r²SCAN-L gives neutral niobium on the vanadium site (Nb_V) in Ta2NbVN4 in No. 25 (32 atoms/cell) a D(E) averaged from about 0.4 eV below to about 0.4 eV above E_F of 0.112 states/eV per atom.
HSE06 hybrid DFT predicts that zirconium incorporated on the hafnium sublattice (ZrHf) in Hf2S in No. 164 (1/18 substitution) has a D(E) averaged from about 0.4 eV below to about 0.4 eV above E_F of 0.246 states/eV per atom.
r2SCAN meta-GGA gives a neutral In-on-Ti antisite in CuTi4InSe8 in I-4m2 (28-atom cell) a D(E) averaged from about 0.4 eV below to about 0.4 eV above E_F of 0.293 states/eV per atom, a spin polarization P close to the Fermi level of 82.19 %, a total spin magnetic moment of the cell of 6.845 Bohr magnetons and a largest single-site spin moment (m_max) of 0.859 Bohr magnetons.
DFT (PBEsol) gives SrPt3P in No. 6 a D(E) averaged from about 0.4 eV below to about 0.4 eV above E_F of 0.490 states/eV per atom.
r²SCAN+SOC gives Ir2RhPt in No. 123 a D(E) averaged from about 0.4 eV below to about 0.4 eV above E_F of 1.223 states/eV per atom.
MVS predicts that phosphorus incorporated on the carbon sublattice (PC) (site 2 of 3) in Ta4TiC5 in No. 166 (1/20 substitution) has a D(E) averaged from about 0.4 eV below to about 0.4 eV above E_F of 0.278 states/eV per atom.
r2SCAN meta-GGA predicts that a neutral strontium vacancy (VSr) in Sr2IrN2 in No. 139 (25 atoms/cell) has a D(E) averaged from about 0.4 eV below to about 0.4 eV above E_F of 0.525 states/eV per atom.
r²SCAN-L predicts that a neutral Pt vacancy (8-fold site) in LaPt4Ni in P-31m (36-atom cell) has a D(E) averaged from about 0.4 eV below to about 0.4 eV above E_F of 0.772 states/eV per atom.
r2SCAN meta-GGA gives Sr2Ni9Ga in Cmmm a D(E) averaged from about 0.4 eV below to about 0.4 eV above E_F of 0.976 states/eV per atom, a spin polarization P close to the Fermi level of -51.77 % and a largest single-site spin moment (m_max) of 0.615 Bohr magnetons.
HSE06 hybrid DFT predicts that Ba2CaRuO6 in No. 87 (remark: not the ground state) has a D(E) averaged from about 0.4 eV below to about 0.4 eV above E_F of 0.064 states/eV per atom, a spin polarization P close to the Fermi level of 84.46 % and a largest single-site spin moment (m_max) of 1.162 Bohr magnetons.
SCAN+rVV10 predicts that the neutral tin self-interstitial (Sn_i) in Zr6AuSn2 in No. 157 (27 atoms/cell) has a D(E) averaged from about 0.4 eV below to about 0.4 eV above E_F of 0.734 states/eV per atom.
DFT (PBEsol) predicts that Ta5Te4 in I4/m has a D(E) averaged from about 0.4 eV below to about 0.4 eV above E_F of 0.585 states/eV per atom, a VRH shear modulus G of 41.65 GPa, a polycrystalline Young's modulus (Hill) of 109.9 GPa, an elastic stiffness coefficient c11 of 145.1 GPa, an elastic stiffness coefficient c12 of 98.36 GPa and an elastic stiffness coefficient c13 of 81.07 GPa.
DFT (PBEsol) predicts that lead incorporated on the indium sublattice (PbIn) in Ti3Ir4In in No. 123 (1/4 substitution) has a D(E) averaged from about 0.4 eV below to about 0.4 eV above E_F of 0.685 states/eV per atom.
HSE06 hybrid DFT gives PdTe in R-3m a D(E) averaged from about 0.4 eV below to about 0.4 eV above E_F of 0.417 states/eV per atom.
HSE06 hybrid DFT gives thallium incorporated on the indium sublattice (TlIn) in InGaSn2 in No. 123 (1/8 substitution) (remark: doubtful: the cells may differ in a second way, such as a distortion that only some of them made, so their differences needn't come from the stated change) a D(E) averaged from about 0.4 eV below to about 0.4 eV above E_F of 0.434 states/eV per atom.
HSEsol gives the neutral hafnium self-interstitial (Hf_i) in Hf6Ir5Rh in No. 2 (24 atoms/cell) a D(E) averaged from about 0.4 eV below to about 0.4 eV above E_F of 0.392 states/eV per atom.
r²SCAN+D3(BJ)-ATM gives Ti5Ge3 in No. 69 a D(E) averaged from about 0.4 eV below to about 0.4 eV above E_F of 0.968 states/eV per atom.
r²SCAN-L gives a neutral rhodium vacancy (VRh) in ScRh2NiB in No. 123 (30 atoms/cell) a D(E) averaged from about 0.4 eV below to about 0.4 eV above E_F of 0.261 states/eV per atom.
DFT (PBEsol) predicts that Co3Ga3Ge in No. 166 has a D(E) averaged from about 0.4 eV below to about 0.4 eV above E_F of 0.607 states/eV per atom, a spin polarization P close to the Fermi level of -7.21 % and a largest single-site spin moment (m_max) of 0.355 Bohr magnetons.
r2SCAN meta-GGA gives a neutral Si vacancy in Ta2RuCoSi2 in R-3m (24-atom cell) a D(E) averaged from about 0.4 eV below to about 0.4 eV above E_F of 0.591 states/eV per atom.
GAM gives a neutral Sn-on-Sb antisite in Au5Sn2Sb2 in C2/m (27-atom cell) a D(E) averaged from about 0.4 eV below to about 0.4 eV above E_F of 0.397 states/eV per atom.
r2SCAN meta-GGA predicts that In4AgAu7Bi2Sb2 in Cm has a D(E) averaged from about 0.4 eV below to about 0.4 eV above E_F of 0.378 states/eV per atom.
DFT (PBEsol) gives a neutral Si vacancy in Pt4GeSi in P4/mmm (24-atom cell) a D(E) averaged from about 0.4 eV below to about 0.4 eV above E_F of 0.344 states/eV per atom.
r2SCAN meta-GGA gives TiRhPtCu in No. 2 a D(E) averaged from about 0.4 eV below to about 0.4 eV above E_F of 0.319 states/eV per atom, a VRH shear modulus G of 103.0 GPa, a polycrystalline Young's modulus (Hill) of 268.1 GPa, a Voigt-Reuss-Hill Poisson ratio ν_VRH of 0.301, a longitudinal sound velocity v_l (polycrystalline) of 5.423 km s⁻¹ and a polycrystalline transverse sound velocity of 2.892 km s⁻¹.